* Fe1 Pd1 Ta2 (P4/mmm, #123): r²SCAN with spin–orbit coupling magnetocrystalline anisotropy energy per unit volume 2.49 MJ/m³, MAE 0.95 meV per magnetic atom, magnetocrystalline anisotropy field μ₀H_A 26 T, κ (magnetic hardness) 7.47, BH_max limit 11 kJ/m³
* VMn3Ir12 (P4/mmm): r²SCAN with spin–orbit coupling magnetocrystalline anisotropy energy per unit volume 0.21 MJ/m³, MAE 0.096 meV per magnetic atom
* Ir3 Zr5 (P6_3/mcm, #193): r²SCAN energy of the lowest-lying plasmon 13.11 eV, width of the energy range where the principal components of Re ε differ in sign 0.00 eV
* B2 Cd1 F1 K1 O6 Zn2 (P-31c, #163), at 300 K: r²SCAN median MFP of heat-carrying phonons 19 nm, median heat-carrier lifetime 5.6 ps
* Al3 Ir1 Sn2 Y3 (P-62m, #189), 193Ir Mössbauer spectrum: r²SCAN quadrupolar splitting for Ir 0.15 mm/s, V_zz at the Ir nucleus 0.95 ×10²¹ V/m², EFG asymmetry parameter η at the Ir site 0.00
* Ba3 Mn3 N5 (P-1, #2): r²SCAN Néel temperature 289 K, lowest magnon propagation speed 15 km/s
* Ho5 Ir4 Si10 (P4/mbm, #127), 193Ir Mössbauer spectrum: r²SCAN quadrupolar splitting for Ir -1.31 mm/s, V_zz at the Ir nucleus -8.02 ×10²¹ V/m², EFG asymmetry parameter η at the Ir site 0.61
* monolayer MoSe2 on Mg(10-10): r²SCAN+rVV10 vacuum level shift on adding the 2D layer 0.674 eV